MACE-MPA-0 (machine-learned potential) run on Sc₂TiN₃ (Cmmm) finished: shear modulus (Hill average) = 169.1 GPa, Young's modulus (Hill average) = 406.3 GPa, Poisson's ratio (Hill average) = 0.202, longitudinal speed of sound in a polycrystal = 9.898 km/s, transverse speed of sound in a polycrystal = 6.052 km/s, elastic Debye temperature = 900.6 K
DFT-LDA run on CdInBiTe (R3m), fixed CdInSbTe cell finished: shear modulus (Hill average) = 15.41 GPa, Young's modulus (Hill average) = 42.34 GPa, elastic constant C11 = 79.65 GPa, elastic constant C12 = 45.95 GPa, elastic constant C13 = 41.07 GPa, elastic constant C33 = 88.25 GPa
SevenNet-l3i5+D3(BJ) (machine-learned potential) run on MnPtO₄ (C2/m) finished: shear modulus (Hill average) = 40.17 GPa, Young's modulus (Hill average) = 99.04 GPa, Poisson's ratio (Hill average) = 0.233
MACE-MPA-0 (machine-learned potential) run on IrCo₂Ni₂Si₁₀ (R3m) finished: shear modulus (Hill average) = 53.29 GPa, Young's modulus (Hill average) = 145.5 GPa, elastic constant C11 = 251.8 GPa, elastic constant C12 = 138.8 GPa, elastic constant C13 = 138.6 GPa, elastic constant C33 = 283.1 GPa